Computed values

* charge-compensated Yb-doped tetragonal ZrO2 (P42/nmc) with Yb on 12.5% of cation sites and vacancies on 3.12% of O sites, fully relaxed, single Zr28Yb4O62 SQS: HSE06 on r²SCAN+rVV10 geometries (remark: not checked against measurements; 4f levels left out) calculated band gap (counting any defect levels) 5.56 eV
* wurtzite Al0.83Sc0.17N with Lu on 8.33% of the cation sites, stress-free, one quasi-random Al36Sc8Lu4N48 cell: DFT-r2SCAN (remark: the same calculation in HSE06 missed its lab check) calculated band gap (counting any defect levels) 4.05 eV
* P42/nmc tetragonal HfO2 containing 12.5% lutetium and 12.5% niobium on the metal sites, fully relaxed, single Hf24Lu4Nb4O64 SQS: HSE06 on r²SCAN+rVV10 geometries (remark: not checked against measurements) calculated band gap (counting any defect levels) 4.72 eV
* charge-compensated Ca-doped tetragonal HfO2 (P42/nmc) with Ca on 6.25% of cation sites and vacancies on 3.12% of O sites, εxx = εyy = -2% referred to the polar phase's (111) plane, this phase's own lowest-energy orientation, one SQS realization, Hf30Ca2O62: HSE06 on r²SCAN+rVV10 geometries (remark: not checked against measurements; the tetragonal cell is distorted, and is tetragonal only on average) calculated band gap (counting any defect levels) 5.71 eV
* yttrium-doped HfO2 in the polar Pca2_1 phase, Y on 6.25% of cation sites with compensating V_O on 1.56% of O sites, film orientation (111), -3% biaxial strain, Hf30Y2O63 simulation cell, one quasi-random structure: DFT-PBEsol (remark: not checked against measurements) calculated band gap (counting any defect levels) 3.34 eV
* layered hexagonal GaN alloyed with Gd (8.33% of the cation sublattice), flat layers imposed, -2% biaxial strain relative to the wurtzite phase's (0001) plane, one Ga44Gd4N48 SQS cell: HSE06 on r²SCAN+rVV10 geometries (remark: this method missed its lab check; 4f levels left out) calculated band gap (counting any defect levels) 2.93 eV
* polar orthorhombic (Pca21) ZrO2 with Ga on 3.12% of the cation sites and Nb on 3.12% of the cation sites, stress-free, one quasi-random Zr30GaNbO64 cell, uniform polarization reversal with the polar and spacer layers swapping roles: HSE06 on r²SCAN+rVV10 geometries (remark: the band's highest image may be no saddle; another path to the same state is lower) calculated band gap (at the transition state) 5.18 eV
* Lu,Ta-codoped polar orthorhombic ZrO2 (Pca2₁) with 6.25% Lu and 6.25% Ta on the cation sites, fully relaxed, one Zr28Lu2Ta2O64 SQS, lowest unconstrained polarization switching pathway found for 32 f.u.: HSE06 on r²SCAN+rVV10 geometries calculated band gap (at the transition state) 5.43 eV